Compound	Space group	Functional	Energy of formation [eV/atom]
trigonal Al2Rb2Sb2O7	#164	r2SCAN	-2.33
Zr3SnO8	P-43m	r2SCAN	-3.23